Computed values

* Ge2 Mo1 Si4 W2 (C2/m): PET-OMat-S (machine-learned potential) (remark: without LO-TO splitting) highest Γ-point phonon frequency 394 1/cm
* ordered Sc₀.₈In₀.₂N (C2/m): PET-MAD-S 1.6 (machine-learned potential) (remark: without LO-TO splitting) highest Γ-point phonon frequency 599 1/cm
* CoAgCu2 (P4/mmm): PET-OMat-S (machine-learned potential) (remark: without LO-TO splitting) highest Γ-point phonon frequency 239 1/cm
* InSbSeTe2 (R3m): PET-MAD-S 1.6+D3(BJ) (machine-learned potential) (remark: without LO-TO splitting) highest Γ-point phonon frequency 187 1/cm
* Pd1 Pt1 Te2 (P2₁/m): PET-OMat-S (machine-learned potential) (remark: without LO-TO splitting) highest Γ-point phonon frequency 182 1/cm
* ordered Sn₀.₅Ge₀.₅S₂ (P2/m): PBE+D3(BJ) (remark: without LO-TO splitting) highest Γ-point phonon frequency 361 1/cm
* Al1 Bi1 W1 (I4mm): PET-MAD-S 1.6 (machine-learned potential) (remark: without LO-TO splitting) highest Γ-point phonon frequency 306 1/cm
* Zn5S4Se (R3m): PET-OMat-S (machine-learned potential) (remark: without LO-TO splitting) highest Γ-point phonon frequency 325 1/cm
* Mo1 N1 Ti1 (I4₁md): PBEsol (remark: without LO-TO splitting) highest Γ-point phonon frequency 638 1/cm
* C3 Ta2 V1 (Immm): PET-MAD-S 1.6 (machine-learned potential) (remark: without LO-TO splitting) highest Γ-point phonon frequency 644 1/cm
* In2TeS (Pmn21): PET-MAD-S 1.6 (machine-learned potential) (remark: without LO-TO splitting) highest Γ-point phonon frequency 304 1/cm
* Ag1 Mg1 (R3̄m): EAM (force field) (remark: doubtful: it relaxed to a cell whose proportions differ from the given one's by over 8%; without LO-TO splitting) highest Γ-point phonon frequency 243 1/cm